DFT results

Task: estimate the r2SCAN meta-GGA result for an In atom (bonded to 4 O; 2.94 Å from the defect) at interstitial H (charge +1; as a hydroxyl; nearest metals In at 2.5 Å, In at 2.7 Å, Zn at 2.7 Å, In at 2.9 Å and In at 3.1 Å) in amorphous In-Ga-Zn-O (In:Ga:Zn = 10:1:1) (remark: such values missed their lab check, which had only other elements; a learned potential made the glass).
Answer: nuclear quadrupole interaction constant C_Q(¹¹⁵In) -72 MHz and EFG asymmetry parameter η 0.41

Q: What does r2SCAN on r2SCAN+rVV10 geometries give for an O atom (bonded to H and C, and to 2 Mo of the surface) of intact adsorbed EtOH on Mo(110) slab with a p(2×1) array of O adatoms in threefold-coordinated hollows (½ monolayer) (adsorbed at a surface density of 0.89 × 10¹⁴ per cm²)?
A: The net Bader charge of the oxygen atom in the ground state is -1.22 e, the Bader charge on O in the core-hole state, including the charge of the hole is -0.83 e and the extra electrons in the adsorbate's Bader volumes with the core hole relative to the ground state (overestimate of charge transfer) is 0.36.

Task: estimate the r2SCAN meta-GGA result for an O atom (bonded to 1 In, 1 Ga and 2 Zn; 3.10 Å from the defect) at interstitial H (charge -1; as H on metal; nearest metals Zn at 1.6 Å, Zn at 1.9 Å, Zn at 2.1 Å, Zn at 2.3 Å and Zn at 3.0 Å) in amorphous In-Ga-Zn-O (In:Ga:Zn = 2:1:3) (remark: not checked against measurements; a learned potential made the glass; usually not the lowest form at this charge; without the cell's charged background, about 0.2 eV higher per unit of positive charge; with the core hole its sign may differ).
Answer: O 1s binding energy shift in the initial-state approximation, relative to the O mean in the pristine film -0.09 eV and initial-state oxygen 1s core-electron binding energy minus that of the same atom without the defect -0.03 eV

Task: estimate the HSE06 on r2SCAN+rVV10 geometries result for a free-standing (010) slab of polar orthorhombic (Pca21) ZrO₂ with 6 cation layers (polar axis along c, under -3% biaxial strain, clean surfaces) (remark: not checked against measurements; the k-mesh can miss a band edge).
Answer: χ (from bulk CBM, face with higher E_vac) 3.08 eV and Eea relative to the bulk conduction-band edge (face with the lower vacuum energy) 3.03 eV